At the PBE level, Sr2ZrCAs4 (space group C2/m) shows a calculated density of 5.523 g/cc, a ⟨d_NN⟩ of 2.731 Å, a lattice parameter a of 10.98 Å, a unit-cell edge length b of 3.742 Å, a unit cell dimension c of 8.774 Å and an interaxial angle β in the conventional cell of 105.4 degrees.
At the PBEsol level, InSb shows a calculated density of 5.671 g/cc, a ⟨d_NN⟩ of 2.823 Å, a lattice parameter a of 6.519 Å and a ⟨d_NN⟩ (In site, 4-fold coordination) of 2.823 Å. As measured, InSb (F-43m) has a density of 5.775 g/cm³ (cubic, 300 K) and a = 6.479 Å (zincblende).
At the PBE level, delta-HfN ((001) in-plane biaxial strain of +0.75%) shows a calculated density of 13.43 g/cc, a ⟨d_NN⟩ of 2.268 Å, a shortest N–X distance (X in the first shell) of 2.268 Å, a first-shell N bond distance (max.) of 2.291 Å and a strain perpendicular to the (001) plane of -0.280 %. In the lab, unstrained HfN (cubic, Fm-3m) shows a density of 13.84 g/cm³ (theoretical).
According to PBE, Co2NiSi6 (space group Cmcm) has a calculated density of 4.893 g/cc, a ⟨d_NN⟩ of 2.322 Å, a lattice parameter a of 5.383 Å, a unit-cell edge length b of 16.17 Å and a unit cell dimension c of 5.383 Å.
At the PBE level, Sn3Si2GeS12 (space group P1) shows a calculated density of 3.067 g/cc, a ⟨d_NN⟩ of 2.250 Å, a lattice parameter a of 5.981 Å, a unit-cell edge length b of 7.142 Å, a unit cell dimension c of 11.03 Å and a mean distance between the S site and its first-shell neighbors of 2.282 Å.
According to PBE, CoNi2Cu (space group No. 187) has a calculated density of 8.929 g/cc, a ⟨d_NN⟩ of 2.475 Å, a lattice parameter a of 2.505 Å, a unit cell dimension c of 8.208 Å and a ⟨d_NN⟩ (Ni site, 12-fold coordination) of 2.508 Å.
At the rev-vdW-DF2 level, WMoSe4 (space group No. 187) shows a calculated density of 8.019 g/cc, a ⟨d_NN⟩ of 2.543 Å, a lattice parameter a of 3.303 Å, a unit cell dimension c of 13.06 Å and a ⟨d_NN⟩ (Se site, 3-fold coordination) of 2.543 Å.
According to PBE, BaHfInSn2 (space group No. 65) has a calculated density of 7.283 g/cc, a ⟨d_NN⟩ of 3.125 Å, a lattice parameter a of 10.79 Å, a unit-cell edge length b of 12.49 Å, a unit cell dimension c of 4.521 Å and a mean distance between the Sn site and its first-shell neighbors of 3.078 Å.